[r2SCAN meta-GGA] amorphous form of InGaZnO4, In atom (with a share of the trapped electrons; neighbours O at 2.12, 2.23, 2.25, 2.29 and 2.40 Å; nearest metal Ga at 2.90 Å; 2.04 Å from the defect) at an O vacancy (charge 0; the missing O was bonded to 2 In, 1 Ga and 1 Zn; nearest metals Ga at 1.4 Å, In at 2.0 Å, Zn at 2.5 Å, In at 2.7 Å and Zn at 3.2 Å) (remark: a learned potential made the glass): gain of s electrons in the atom's sphere (relative to the same atom without the defect) = 0.07